Compound & Space group & Case & Method & Remark & Result \\
\hline
Al(EtCp)I adsorbed on Al/Ir-terminated IrAl(110) & - & - & r²SCAN+rVV10//rev-vdW-DF2 & the same calculation in rev-vdW-DF2 missed its lab check; some starts fell apart, so it may be short-lived & ΔE_form (ref. Al(s), CH4(g), HI(g), H2(g)) 3.01 eV \\
the asymmetric 33.6° grain boundary (-2 -13 5)/(-3 -3 2) (Σ33) in bcc Nb & - & - & r²SCAN & not checked against measurements & grain-boundary energy γGB 1.21 J m-2 \\
the gas-phase reaction LaMe3 + H2O → LaMe2(OH) + CH4 & - & - & r²SCAN-D4//PBE0-D3(BJ) & not checked against measurements; the reactants first form a complex; the barrier from the reactants' complex may be much higher & enthalpy of activation at 298 K (one step, relative to separated reactants) -82.4 kJ/mol \\
an isolated pair of neutral Xe and Os atoms & - & lowest electronic state found, spin-unrestricted & scalar-relativistic r²SCAN & - & excess of α over β electrons at an interatomic distance of 0.9 Å 0.00; excess of α over β electrons at an interatomic distance of 1 Å 0.00; excess of α over β electrons at an interatomic distance of 1.1 Å 0.00; excess of α over β electrons at an interatomic distance of 1.2 Å 2; excess of α over β electrons at an interatomic distance of 1.3 Å 2; excess of α over β electrons at an interatomic distance of 1.4 Å 2 \\
HfO2 & Pca21 & N migration by the vacancy mechanism, path: the lowest for long-range travel along one line, on O's site, paired with a vacancy of O, charge +1 & r²SCAN & a rival form or path lies close; not checked against measurements & migration barrier at a hydrostatic volumetric strain of -1.5% 1.279 eV; migration barrier at a hydrostatic volumetric strain of +1.5% 1.209 eV; Em at -2% biaxial (001) in-plane strain 1.767 eV; Em at +2% biaxial (001) in-plane strain 0.714 eV; hopping barrier at ε = -1% under uniaxial stress σ ∥ [100] 1.315 eV; hopping barrier at ε = +1% under uniaxial stress σ ∥ [100] 1.174 eV \\
gaseous GaCl2(NEtMe) & - & name: dichloro(ethylmethylamido)gallium & r²SCAN-D4//ωB97X-D3(BJ) & this method's mean absolute error is over its lab check's limit & vertical IP 8.45 eV \\
SiH3(NEt2) adsorbed on Si(100)-(2×1), with one H on each dimer atom & - & coverage 0.85 per nm², intact & rev-vdW-DF2//r²SCAN+rVV10 & not checked against measurements & E_ads (negative for stable adsorption) -0.43 eV \\
individual Rh adatom on the (111) face of rhodium & - & adsorbed without reacting with the surface & GGA-PBEsol & the same calculation in r2SCAN+rVV10 missed its lab check & binding energy relative to the free atom (positive = bound) 4.95 eV \\